Simulation summary

GaN (P63mc), H on N's site at the threading edge (a-type) dislocation, Burgers vector 1/3⟨11-20⟩, line along [0001], glide plane (1-100), core structure: 5/7 ring, one defect per 10.4 Å of line by DFT (r2SCAN) → d_min(H–X) in bulk, X = any neighboring atom, charge state +2 2.09 Å, Löwdin charge of H in the bulk, charge state +2 -0.15 e